| crystal | symmetry | system | method | remark | result |
|---|---|---|---|---|---|
| IrRu | Pmma | - | OFR2 | - | DOS within ~0.4 eV of E<sub>F</sub> 0.957 states/eV per atom; ΔE<sub>mix</sub> vs. P63/mmc Ru and P63/mmc Ir -90.29 meV per atom |
| RuCu<sub>8</sub> | I4/mmm | at 9 GPa | r2SCAN | - | calculated bandgap energy 0.0 eV |
| NaBiF6 | R-3 | - | r2SCAN | doubtful | m<sub>h</sub>* (harmonic average over directions) 7.901 m0 |
| ordered Ta<sub>2</sub>Mo<sub>0.5</sub>W<sub>2.5</sub> | P4/mmm | - | PET-OMAD-S (machine-learned potential) | - | shear modulus (VRH average) 74.07 GPa; E<sub>VRH</sub> 201.6 GPa; elastic stiffness c11 346.7 GPa; elastic stiffness c12 191.9 GPa; elastic stiffness c13 189.3 GPa; elastic stiffness c33 340.7 GPa |